DFT results

Q: What does r²SCAN ΔSCF on r²SCAN+rVV10 geometries give for a Br atom (bonded to Al) of intact adsorbed AlBr3 on low-cristobalite SiO$_{2}$ (101) facet terminated by single silanols at 4.9/nm² (coverage 0.61 per nm²) (remark: its lab check passed, but had no case like this)?
A: The Br 3d5/2 core ionization energy (relative to the vacuum level of the surface with no adsorbate, calibrated using one experimental peak) is 74.90 eV.

Q: What does HSE06 ΔSCF on r²SCAN+rVV10 geometries give for a Si atom (bonded to 2 H and 2 I, and to O of the surface) of intact adsorbed SiH2I2 on bare a-InGaZnO$_{4}$ surface (coverage 0.86 per nm²) (remark: not checked against measurements; one small patch, and a learned potential made the glass; at best metastable, as a reacted form is lower)?
A: The E$_{B}$(Si 2p3/2) − E$_{B}$(Si 2p3/2, Si bonded to 2 H and 2 I in SiH$_{2}$I$_{2}$ gas) is 0.21 eV.

Q: What does r²SCAN ΔSCF on HSE06 geometries give for an O atom (bonded to 1 H at 0.97 Å and 2 Hf at 2.23 to 2.25 Å; bonded to the added H; at the interface) at interstitial H (charge +1; 0.4 Å into the amorphous HfO2 from the interface) in a stack of amorphous HfO$_{2}$ film on amorphous InGaZnO$_{4}$ (remark: atoms' shifts narrowly missed their lab check; one small model of the interface; includes a wider rearrangement of the stack)?
A: The O 1s BE shift vs. the same atom without the defect is 1.56 eV.

Task: estimate the r²SCAN + a wind-force scattering model result for the hop of a host Mo atom into an adjacent Mo vacancy in pentamolybdenum trisilicide (I4/mcm) (2.45 Å jump with fractional vector 0, 0, -0.5, from the 4b Mo site to an equivalent one) (remark: this method missed its lab check; its sign is often wrong in transition metals).
Answer: wind effective valence times resistivity, K, with the current parallel to the atomic jump (negative sign for a wind force along the electron flow) -216 uOhm cm

Task: estimate the RPBE result for an unsaturated bond on a C atom bonded to three Si atoms, close to the interface of Al$_{2}$O$_{3}$ on 4H-SiC(0001) (0.9 Å into the 4H-SiC from interface 2, the C face, (000-1), of 4H-SiC against Al2O3, total charge 0, reaction: C• + H2 → C-H + H) (remark: one path at one site in one model; the released atom ends up bonded, not free; the start is hardly a minimum; the same calculation in HSE06 missed its lab check).
Answer: energy of the initial state with respect to the neutral dangling bond plus free H$_{2}$ 1.29 eV

Task: estimate the ωB97M-V//ωB97X-D3(BJ) result for the gas-phase dissociation Rh(Me-amd)(C2H4)⁺ → Rh(C2H4)⁺ + Me-amd (Me-amd: N,N'-dimethylacetamidinato) (remark: not checked against measurements).
Answer: 0 K dissociation energy 3.59 eV

Task: estimate the PBE0-D3(BJ)//ωB97X-D3(BJ) result for gaseous Ga(NMe2)2 (name: bis(dimethylamido)gallium) (remark: not checked against measurements).
Answer: vertical ionization energy 7.04 eV, ionization energy (adiabatic) 6.23 eV, vertical electron affinity (VEA) 1.01 eV, electron affinity E(optimized neutral) − E(optimized anion) 1.56 eV and vertical detachment energy of the anion 1.81 eV

Q: What does RPBE give for beta-nickel monoaluminide (remark: not checked against measurements)?
A: The ρλ at constant λ is 7.51 ×10⁻¹⁶ Ω m².

Task: estimate the DFT (LDA) result for Nb,N-codoped t-ZrO$_{2}$ (P42/nmc) with 12.5% Nb on the cation sublattice and 6.25% N on the anion sublattice (stress-free, one quasi-random Zr28Nb4O60N4 cell) (remark: not checked against measurements).
Answer: smallest pseudocubic lattice constant 5.024 Å, median of the three pseudocubic lattice parameters 5.029 Å and longest pseudocubic lattice parameter 5.126 Å

Q: What does DD-RSH-CAM give for P on O's site in bixbyite In2O3 (Ia-3) (remark: an unsure finite-size correction; the host's gap may be too wide; this method missed its lab check)?
A: The (+5/+3) CTL above the VBM is 3.02 eV and the (+5/+3) CTL below the CBM is 0.66 eV.

Task: estimate the ωB97M-V//ωB97X-D3(BJ) result for the gas-phase dissociative ionization e⁻ + WF4Cl2 → WF3Cl2 + F⁺ + 2 e⁻ (remark: not checked against measurements).
Answer: 0 K thermochemical limit for the reaction 21.66 eV

Q: What does PBE0-D3(BJ)//ωB97X-D3(BJ) give for gaseous PtO3 (name: platinum trioxide) (remark: not checked against measurements)?
A: The vertical electron affinity (VEA) is 2.84 eV, the electron affinity E(optimized neutral) − E(optimized anion) is 3.03 eV and the vertical detachment energy of the anion is 3.19 eV.